zinc blende CdS / GW (G₀W₀@PBE) / computed band-gap energy: 2.18 eV; vs experimental value: band gap 2.42 eV (sphalerite, 298 K)
Lu8Te [#189], -1% uniaxial strain along [11-20] / r2SCAN+SOC / computed band-gap energy: 0.00 eV
La8Te [P-62m] / r2SCAN+D4 / computed band-gap energy: 0.00 eV
ordered Sn0.5Ge0.5O2 [#13], -3.6% biaxial strain in the (100) plane / GW (G₀W₀@PBE) / computed band-gap energy: 3.86 eV
Cd4HgS5 [P3m1] / PBE / computed band-gap energy: 0.56 eV
BaYMn2O5 [P4/mmm], no spin / PBEsol / computed band-gap energy: 0.00 eV
Al2CS [#160], +1% uniaxial strain along [1-100] / HSE06@PBE / computed band-gap energy: 1.76 eV
Mg2CdZn5O8 [#160], +1.5% biaxial strain in the (0001) plane, other dimensions held / PBE / computed band-gap energy: 0.39 eV
Li2LuCl5 [I4/m], -2.25% uniaxial strain along [110], other dimensions held / HSE06@PBE / computed band-gap energy: 6.29 eV
Pb7GeO8 [Cm] / HSE06@PBE / computed band-gap energy: 1.98 eV
HfSiC2 [#156] / revPBE / computed band-gap energy: 1.00 eV
In2GaPSb2 [#156] / HSEsol / computed band-gap energy: 0.00 eV
Sr5Re5Si6 [#8] / r2SCAN / computed band-gap energy: 0.00 eV
Ag3AsSe3 [R3c] / HSE06@PBE / computed band-gap energy: 1.43 eV
Y4Sc3InN8 [#10], +2% uniaxial strain along [001], other dimensions held / PBEsol / computed band-gap energy: 0.32 eV
LaBiAl2O6 [#132] / r2SCAN0 / computed band-gap energy: 5.33 eV